Simulation summary

Si vacancy with added 2 H near the interface of amorphous SiO2 on amorphous InGaZnO4, d_int = 1.8 Å (in a-SiO2, from interface #1) / r²SCAN (remark: one site in one model; shallow levels aren't counted; includes a wider rearrangement of the stack) / equilibrium trap charge state with EF at Ev of a-InGaZnO4: 2 e / q at EF = E_CBM of amorphous InGaZnO4: -2 e